First-principles data

PbCo$_{4}$Mn$_{2}$Sb [P4/mmm]; SevenNet-0 (machine-learned potential); mixing energy relative to MnCo$_{2}$Pb and MnCo$_{2}$Sb in the Fm$\bar{3}$m structure: 2.253 meV per atom